Simulation summary

the (11-20) Ta2AlC surface in R3m (film thickness 7.7 Å) was studied in PBEsol, where its surface energy equals 3.12 J/m2.
Within PBEsol, a neutral Va_Ag center (site 4 of 4) in Ag9Ga2Sn in P4/mmm (24 atoms/cell) (remark: doubtful) is found to have a density of states within about 0.4 eV of the Fermi level of 0.353 states/eV per atom.
SrCaBi2O6 in R3 was studied in LDA (remark: doubtful: it includes the strain energy of another functional's geometry), where its formation energy equals -2.13 eV/atom.
A substitutional vanadium impurity at the Zr site in ZrBr2I2 in P-1 (substituted fraction x = 1/6) was studied in LDA, where its calculated gap between filled and empty levels equals 0.000 eV.